Simulation summary

r2SCAN run on TiZrSr2O6 (space group I4/m) (remark: has imaginary modes) finished: electronic permittivity = 4.84, ionic permittivity = 69.7, refractive index = 2.20, birefringence = 0.014, reflectance below the gap = 0.141, electronic polarisability = 17.3 Å³ per formula unit
r2SCAN run on Rb2CO3 (space group P21/c) finished: strongest infrared line = 1400 cm-1, strongest infrared line's intensity = 1334 km/mol, total infrared intensity = 3098 km/mol, highest polar longitudinal frequency = 1493 cm-1